Calculated properties

Compound; Space group; Theory; Result
trigonal Bi2Hg; P-3m1; HSEsol; volume per atom 30.9 Å3/atom
AlNbO4; F-43m; PET-MAD-S 1.6 (machine-learned potential); "isotropic aggregate VP 7.520 km/s; aggregate shear-wave velocity VS 2.999 km/s; elastic-constant Debye temperature TD 353.2 K"